Calculated properties

Q: What does OFR2 give for Chevrel-phase AgMo6Se8?
A: The density of states within about 0.4 eV of the Fermi energy is 0.574 states/eV per atom.

Q: What does DFT (LDA) give for Al3Fe4Mn (space group P4/mmm, #123) (uniaxially strained by -1% along [001]) (remark: doubtful)?
A: The density of states within about 0.2 eV of the Fermi energy is 0.924 states/eV per atom, the degree of spin polarisation around EF is 58.95 %, the largest atomic spin magnetic moment is 1.464 Bohr magnetons, the MAE (positive for easy axis) is 0.022 meV per atom, the MAE density (easy axis if positive) is 0.328 MJ/m³ and the local orbital moment on the most magnetic species is 0.019 Bohr magnetons.

Q: What does DFT-PBEsol give for Ru6AgPt (space group P4/mmm, #123)?
A: The atomic volume is 13.9 Å3/atom.

Q: What does HISS give for Co2CdAsP (space group I4mm, #107)?
A: The density of states within about 0.2 eV of the Fermi energy is 0.210 states/eV per atom, the degree of spin polarisation around EF is 27.79 % and the largest atomic spin magnetic moment is 0.939 Bohr magnetons.

Task: estimate the HLE16 result for pyrochlore Sn2Bi2O7 (space group Fd-3m, #227) (+2% equibiaxial strain in (110), other strain components zero).
Answer: effective mass of electrons 3.34 m0

Task: estimate the vdW-DF-cx result for AgNi8CuSn2 (space group P3m1).
Answer: density of states within about 0.4 eV of the Fermi energy 1.167 states/eV per atom

Task: estimate the DFT-HSE06 result for epsilon-Ni3N (+3% equibiaxial strain in (10-10)).
Answer: atomic volume 9.9 Å3/atom

Q: What does HSE12 give for ZrHf2N2 (space group R3m, #160)?
A: The density of states within about 0.2 eV of the Fermi energy is 0.190 states/eV per atom.